First-principles data

Calculations on HfNb2WO8 (Pmmm) with GGA-PBEsol yield a mean separation ⟨d⟩ between tungsten and its 6 closest neighbors of 2.011 Å.